crystal; case; theory; remark; segregation-induced change in GB specific resistance [fΩ m²]; ASR (area-specific resistance) [fΩ m²]; mean probability of electron backscattering at the interface [%]; Landauer conductance per unit area [×10¹⁵ S/m²]
sulfur on the Al sublattice at the Σ5 (310)[001] symmetric tilt grain boundary in L1₂-ordered Al3Sc; boundary loaded with 0.95 solute atoms per nm²; r2SCAN + Landauer transport; "this method missed its lab check on pure metals' clean boundaries; may not be converged"; 0.33; 2.12; 55.1; 0.2600
Sc at the Σ5 [001] symmetric tilt grain boundary with (210) boundary plane in fcc Ir; taking the place of iridium atoms, 3.03 solute atoms per square nanometre; PBEsol with spin–orbit coupling + Landauer transport; "the same calculation in r2SCAN missed its lab check on pure metals' clean boundaries; may not be converged"; 0.174; 0.670; 56.7; 0.8469